DFT results

Compound; Symmetry; Functional; Mean screening shift of the Co 2p3/2 core level [eV]
VMnCo4Si2; R-3m; r²SCAN; 0.01
CuCo4Ti3; R-3m, no. 166; r²SCAN; -0.18